[DFT-PBEsol] TiAl₂MgO₆ (space group R3), P_{O} center (site 1 of 2), 1/24 substitution: M_tot per cell = 1 Bohr magnetons, largest local magnetic moment (spin contribution) = 0.377 Bohr magnetons
[DFT-PBEsol] Sn₂In₂Ag₅ (space group P1̄), (001) surface, 11.2 Å slab: work function Φ = 4.13 eV
[HISS] CoIr (space group Pnma): density of states within about 0.2 eV of the Fermi energy = 0.375 states/eV per atom, spin polarization near the Fermi level = -28.47 %, largest local magnetic moment (spin contribution) = 2.239 Bohr magnetons
[MS1] BaUSi2O8 (space group Cmcm), neutral H interstitial, 24-atom cell: M_tot per cell = 1 Bohr magnetons
[r2SCAN+D3(BJ)-ATM] AlIn₅As₂Sb₄ (space group Pm), neutral V_{In} center (site 4 of 5), 24-atom supercell, referenced to the pure elements (remark: doubtful): E_form = 3.37 eV
[rev-vdW-DF2] GaAl3Sb4 (space group Pmm2), Te substituting for Sb (next to 3 Al and 1 Ga), 1 in 16 (remark: doubtful: it includes the strain energy of another functional's geometry): energy of substitution = 0.43 eV
[r2SCAN+SOC] VWRh6 (space group P-6m2): density of states within about 0.4 eV of the Fermi energy = 0.681 states/eV per atom
[DFT-r2SCAN] ScYSe₂ (space group P4/mmm), P_{Se} center (next to 2 Sc and 4 Y), 1/16 substitution: a-axis lattice constant = 3.979 Å, cell length c = 5.636 Å, average nearest-neighbor distance at the 6-coordinate dopant site = 2.663 Å, lattice volume change on a per-atom basis = -0.136 %